DFT results

When BaGe2I6 (space group R-3m) is calculated with HISS, the calculated smallest valence-to-conduction band gap at the same k-point is 2.983 eV. When HfNiSi2 (space group P4/nmm) is calculated with DFT-PBEsol, the room-temperature resistivity is 20.9 μΩ cm.